Simulation summary

hydroxylated (101) face of α-cristobalite SiO₂ with 4.9 OH nm⁻² present as single silanols, band of the O-C stretch of CH3 bonded to O (the lower in wavenumber of 2 such; one mode per cell) at the reacting site after the step O-Hf(OMe)3* → O-HfH(OMe)2* + H2C=O (earlier: Hf(OMe)4 monomer binds at O-H and loses OMe as MeOH), simulation cell of 1.6 nm²
functional: DFT-PBEsol
remark: such values missed their lab check in r2SCAN+rVV10; another conformer than in r2SCAN+rVV10; the product may have lower forms
harmonic frequency: 1063 cm^-1